Calculated properties

With SevenNet-l3i5 (machine-learned potential), we obtain for SrCaRu2O6 (Imm2) (+1% uniaxial strain along [100]) an average volume per atom of 12.3 A^3/atom.
With DFT-r2SCAN, we obtain for TlInS2-III (P63/mmc) (remark: doubtful: it includes the strain energy of another functional's geometry) an enthalpy of formation of -0.70 eV per atom.
Calculations on ZrTaTi2Si4 (Cmmm) (under uniaxial strain of +1% in the [100] direction, other dimensions fixed) with DFT-PBEsol yield an avg. NN distance rNN of 2.630 Å, a shortest bond length from Ti to its first coordination sphere of 2.642 Å and a longest Ti–neighbour distance in the first coordination sphere of 2.917 Å.
Calculations on rock-salt CdTe (Fm-3m) with DFT-PBEsol yield a density of states at the Fermi level of 0.518 states/eV per atom, a ⟨vF⟩ of 5.229 10⁵ m/s, a Voigt–Reuss–Hill shear modulus of 21.26 GPa, an E_VRH of 56.69 GPa, an elastic stiffness constant C11 of 101.4 GPa and an elastic stiffness constant C12 of 34.26 GPa. As measured, CdTe (F-43m) has a shear modulus of 13.9 GPa (polycrystal) and a Young's modulus of 36.5 GPa (polycrystal, 298 K, hot-pressed).